Compound & Space group & Case & Method & Remark & Result \\
\hline
α-gallium(III) nitride & - & complex formed by Mn replacing Ga and F replacing N, total magnetic moment 4 μB for q = +2 and 5 μB for q = +1 & DD-r²SCAN & such barriers missed their lab check, and real ones can be far lower & classical barrier for electron capture at charge state +2 (configuration-coordinate diagram) 1.32 eV; ΔE$_b$ for e⁻ capture (Marcus), initial charge state +2 1.51 eV; ΔE$_b$ for h⁺ capture (Marcus), initial charge state +1 0.01 eV \\
a free-standing (111) film of 6 cation layers cut from polar orthorhombic (Pca21) Hf0.5Zr0.5O2 & - & polar axis c, Hf and Zr in alternate planes, with 1 × (OH⁻ added on the positive face and H⁺ added on the negative face), doped with 1 Ge for Hf per 45 Å² cell, dopants in the middle layers & PBEsol on r²SCAN+rVV10 geometries & not checked against measurements; sensitive to the arrangement of H; its sign can depend on which middle layer the dopants took & doping-induced change in the vacuum level difference (positive polar surface minus negative polar surface) 0.26 eV \\
moly disilicide & I4/mmm & cleavage along a (001) plane doped with As at Si sites, C11b structure with 2.44 As atoms per nm² (equivalently 1 per 4 2D primitive cells), neutral cell, separation between planes 1.33 Å apart, both cleavage faces terminated by Si & r2SCAN & - & energy per unit area to pull the two half-crystals rigidly apart by 0.25 Å 0.375 J/m2; energy per unit area to pull the two half-crystals rigidly apart by 0.45 Å 0.965 J/m2; energy per unit area to pull the two half-crystals rigidly apart by 0.56 Å 1.323 J/m2; energy per unit area to pull the two half-crystals rigidly apart by 0.65 Å 1.617 J/m2; energy per unit area to pull the two half-crystals rigidly apart by 0.9 Å 2.385 J/m2; energy per unit area to pull the two half-crystals rigidly apart by 1.4 Å 3.448 J/m2 \\
Sn diffusion along the Σ3 (111)[1-10] symmetric tilt grain boundary in fcc Rh & - & - & PBEsol & the same calculation in r2SCAN missed its lab check & substitutional tin energy relative to the most stable tin state there 0.00 eV; E(Sn_Rh + V_Rh pair) − E(most stable Sn state there) 1.50 eV \\
ZrSiO4 & I41/amd & interstitial H, charge 0, spin 1/2, about C1 symmetry, nucleus: Zr with 8 O at 2.16 to 2.34 Å and 1 H at 2.53 Å, with the most spin & HSE06 & hardly checked against measurements for such a metal; this charge is never the stable one; much of the isotropic part may be the PAW potential's error; the isotropic part is numerically unsure by about 3 MHz; the orbital term is left out, and may be large; the isotropic part lacks core polarization & isotropic hyperfine parameter a for zirconium-91 160 MHz \\
α-quartz silicon dioxide & P3$_2$21 & complex formed by S replacing O and Hf replacing Si, charge -1, spin 1/2, about C1 symmetry, nucleus: S with 1 Si at 2.06 Å and 1 Hf at 2.42 Å, part of the defect, 2.42 Å from the atom with the most spin & DD-PBE0 on HSE06 geometries & this charge is never the stable one & ³³S NQCC -14.8 MHz; Voronoi spin population of the atom 0.115 electrons \\
polar Pca2_1 Hf$_{0.5}$Zr$_{0.5}$O$_2$(001) slab between the (110) faces of two molybdenum electrodes shorted together & - & 8 cation planes thick, ordered alloy, bcc Mo strained to fit the film, single domain, polarization counted from cubic fluorite, with Sn in place of all the outermost cations at its top interface, at the bottom electrode & PBEsol on r²SCAN+rVV10 geometries & the same calculation in r2SCAN+rVV10 missed its lab check; an interface reacted; includes any change in the interface's bonding & Φ$_n$(P away from electrode) − Φ$_n$(P toward electrode) 0.10 eV \\
o-ZrO$_2$ (Pca2₁, polar) & - & (101) thin film, -1% epitaxial strain, lowest unconstrained path found for ferroelectric switching of 32 f.u. & LDA & not checked against measurements; its saddle is one of uniform reversal & ΔE$_{sw}$ (switching barrier) 42.5 meV per formula unit \\